Simulation summary

Crystal; Symmetry; System; Functional; Remark; O 1s binding energy shift with respect to the corresponding site in the pristine bulk [eV]; O 1s core-level shift with respect to the site-averaged pristine bulk value [eV]; Initial-state component of the oxygen 1s XPS chemical shift, referenced to the same crystallographic site in the defect-free host [eV]; Final-state relaxation contribution to the O 1s BE shift from the perfect-lattice value at the same site [eV]
indium gallium zinc oxide (InGaZnO4); P2/m; (V_Zn–Ga_Zn) defect complex, Ga and Zn ordered in rows, charge -1, atom: O with 3 Ga at 1.85 to 2.03 Å, 2.0 Å from the defect; r2SCAN ΔSCF; such values missed their lab check; -0.40; -0.14; -0.52; 0.12